{"compound": "ScAl7N8", "space_group": "Cm", "system": "interstitial Ar, an ordered alloy", "method": "HSE06", "d_min(Ar–Al), q = 0 [Å]": 2.17}